DFT results

Q: What does r2SCAN and r2SCAN+rVV10 give for Sr4SbPO (I4mm)?
A: The static relative permittivity is 20.4.

Q: What does r2SCAN meta-GGA give for Cu2ZnO4 (I41/a) (T = 300 K)?
A: The lattice thermal conductivity along the a axis is 8.3 W m-1 K-1, the b-axis lattice thermal conductivity is 8.3 W m-1 K-1 and the phonon thermal conductivity parallel to c is 10 W m-1 K-1.

Q: What does r2SCAN with spin–orbit coupling give for electrons in Ca6Sn2NF (Fm-3m) (remark: The undoped crystal's own electrons and holes change the coefficient by 10 μV/K or more up to 10¹⁸ per cm³ at 600 K and up to 10¹⁹ at 900 K, and the second set's often at heavier doping and lower temperature too. Those values hang on the gap, and on giving electrons and holes the same relaxation time. r2SCAN usually makes a gap too narrow. HSE06 gives these bands a gap of 0.51 eV)?
A: The thermoelectric power at 900 K and a carrier density of 1e+18 cm⁻³ is -23 uV/K, the thermoelectric power at 900 K and a carrier density of 1e+19 cm⁻³ is -180 uV/K and the thermoelectric power at 900 K and a carrier density of 1e+20 cm⁻³ is -151 uV/K.

Task: estimate the r2SCAN+U result for hexagonal lithium manganese borate (T = 600 K).
Answer: median group velocity v_g of the heat carriers in the direction of maximum thermal conductivity 3.6 km s⁻¹ and median lifetime of phonons carrying heat along the best-conducting direction 2.0 ps

Q: What does r2SCAN meta-GGA give for α-FASI (Amm2)?
A: The E_form is -0.36 eV atom⁻¹.

Q: What does r2SCAN meta-GGA give for epsilon-Cu3Sn (Cmcm)?
A: The 1D u_rms(Cu) at 298 K is 0.104 Å and the 1D u_rms(Sn) at 298 K is 0.086 Å.

Q: What does r2SCAN meta-GGA give for NbP (I41md)?
A: The percent expansion of the a axis for 1% volume expansion is 0.28 and the % change in c per 1% change in cell volume is 0.44.

Q: What does r2SCAN with spin–orbit coupling give for electrons in SrZn2P2 (P-3m1) (remark: The undoped crystal's own electrons and holes change the coefficient by 10 μV/K or more up to 10¹⁸ per cm³ at 900 K, and the second set's often at heavier doping and lower temperature too. Those values hang on the gap, and on giving electrons and holes the same relaxation time. r2SCAN usually makes a gap too narrow. HSE06 gives these bands a gap of 1.45 eV)?
A: The thermoelectric power at 900 K and a carrier density of 1e+18 cm⁻³ is -662 uV/K, the thermoelectric power at 900 K and a carrier density of 1e+19 cm⁻³ is -486 uV/K, the thermoelectric power at 900 K and a carrier density of 1e+20 cm⁻³ is -291 uV/K and the thermoelectric power at 900 K and a carrier density of 1e+21 cm⁻³ is -119 uV/K.